Calculated properties

| Crystal | Symmetry | System | Theory | Remark | Result | experimental value |
|---|---|---|---|---|---|---|
| HfSi3C2Ge2 | Cm | - | PBEsol | - | density 6.182 g cm⁻³; ⟨d_NN⟩ 2.068 Å; a 10.06 Å; length of lattice vector b 3.042 Å; c lattice constant 7.689 Å; angle β between the conventional lattice vectors a and c 99.64 degrees | - |
| ordered Hf0.5Zr0.5SiO4 | Pm | - | PBE | - | density 6.014 g cm⁻³; ⟨d_NN⟩ 1.873 Å; a 4.501 Å; length of lattice vector b 3.016 Å; c lattice constant 9.229 Å; angle β between the conventional lattice vectors a and c 90.03 degrees | - |
| tantalum diselenide | P63/mmc | - | PBE+D3(BJ) | - | density 8.965 g cm⁻³; ⟨d_NN⟩ 2.595 Å; a 3.426 Å; c lattice constant 12.35 Å; avg. NN distance at the Se site (3 neighbors) 2.595 Å | density 8.66 g/cm³ (2H), a = 3.436 Å (2H (C27)) |
| Mg3Pt3SnZn | Pmm2 | - | LDA | - | density 10.81 g cm⁻³; ⟨d_NN⟩ 2.717 Å; a 4.271 Å; length of lattice vector b 5.867 Å; c lattice constant 5.162 Å; avg. NN distance at the Mg site (12 neighbors) 2.841 Å | - |
| CdCoO2 | P4/mmm | - | PBE | not the ground state | density 7.093 g cm⁻³; ⟨d_NN⟩ 2.253 Å; a 3.187 Å; c lattice constant 4.689 Å; avg. NN distance at the Co site (6 neighbors) 2.284 Å | - |
| HfO8SiZr2 | Pmmm | - | r2SCAN | - | density 6.176 g cm⁻³; ⟨d_NN⟩ 1.968 Å; a 3.120 Å; length of lattice vector b 6.605 Å; c lattice constant 6.746 Å; avg. NN distance at the Zr site (6 neighbors) 2.096 Å | - |
| Li4Mn3NiO8 | R-3m | - | PBEsol | not the ground state | density 4.779 g cm⁻³; ⟨d_NN⟩ 1.978 Å; a 5.651 Å; c lattice constant 14.29 Å; avg. NN distance at the Mn site (6 neighbors) 1.941 Å | - |
| Al | Fm-3m | -1% biaxial strain in the (001) plane | PBEsol | - | density 2.813 g cm⁻³; ⟨d_NN⟩ 2.810 Å; minimum first-shell coordination distance d_min of Al 2.810 Å; maximum first-shell bond length around aluminum 2.831 Å; ε_zz (z normal to the (001) plane) 0.469 % | unstrained Al (Fm-3m): density 2.7 g/cm³ (cast) |